copper by r2SCAN+rVV10 → bulk modulus 171 GPa [experimental value: bulk modulus 137 GPa (fcc, 298 K)]
orthorhombic ZrIrZn in Cmcm by GGA-PBEsol → bulk modulus 178 GPa
monoclinic Sr₂MgUO₆ in P2₁/c by r²SCAN → bulk modulus 120 GPa
triclinic Y₇Cu₃Te₁₂ in P1 by r2SCAN+rVV10 → bulk modulus 41 GPa
rhombohedral strontium hafnate in R3̄ by r²SCAN → bulk modulus 128 GPa
tetragonal Cu₁₅Zn₄In in P4/mmm by r²SCAN → bulk modulus 144 GPa
ZrNiAl-type LaPtSn by r2SCAN+rVV10 → bulk modulus 106 GPa
BaPd5Sn3 in Cmcm by r²SCAN → bulk modulus 96 GPa
cubic HoZrAl₄ in F4̄3m by r²SCAN → bulk modulus 104 GPa
CdAlSbS in Pca21 by r²SCAN → bulk modulus 54 GPa
CoIr2Te6 in C2/m by r²SCAN → bulk modulus 81 GPa
orthorhombic Rb₂CuTaTe₄ in Fddd by r2SCAN+rVV10 → bulk modulus 18 GPa
orthorhombic Ti₂PtAl₃ in Cmmm by r²SCAN → bulk modulus 144 GPa
orthorhombic HfFeAs in Pnma by r²SCAN → bulk modulus 146 GPa
orthorhombic Sr₃PdSb₂ in Pnma by r²SCAN → bulk modulus 39 GPa
TaCuSi in Pnma by r²SCAN → bulk modulus 207 GPa